Calculated properties

crystal, case, method, remark, surface energy [J m⁻²]
CuPt-ordered InP₀.₅As₀.₅ (11-20), 4.2 Å thick layer, PBE+D3(BJ), doubtful: it includes the strain energy of another functional's geometry, 0.63